Simulation summary

- rock-salt CaSe, (110) surface plane, 8.4 Å thick film: revTPSS surface energy 0.8 J/m2
- Al₂Ga₃As₂Sb₃ [Cm], neutral antimony-on-aluminum antisite (next to 4 Sb), supercell of 30 atoms: DFT-PBE (remark: doubtful) net spin moment of the cell 0.229 μB, largest spin moment on one atom 0.072 μB